DFT results

compound	case	method	remark	¹⁷O quadrupole coupling constant (C_Q) [MHz]	EFG tensor asymmetry
InGaZnO4 (amorphous, low density, 5.24 g/cm³)	O atom (bonded to 4 In; 3.98 Å from the defect) at an O vacancy holding one H (charge -1; as H on metal; the missing O was bonded to 2 In and 2 Zn; nearest metals In at 1.7 Å, Zn at 1.8 Å, In at 2.1 Å, Zn at 2.3 Å and Ga at 3.4 Å)	r2SCAN	such values missed their lab check; a learned potential made the glass; it may ionize in a larger cell; metals trap two of the electrons, and in HSE06 such forms are almost never as stable as charge +1	-2.33	0.73